r2SCAN-D4//ωB97X-D3(BJ) predicts that the gas-phase dissociative electron attachment e⁻ + AlMe2Ph → AlMe2⁻ + Ph (remark: not checked against measurements) has a thermochemical threshold at 0 K of 2.99 eV. PBE0-D3(BJ)//ωB97X-D3(BJ) predicts that electron-attachment-induced H2O loss from gas-phase GaH2(OH2) giving GaH2⁻ (remark: not checked against measurements) has a thermochemical threshold at 0 K of -0.74 eV.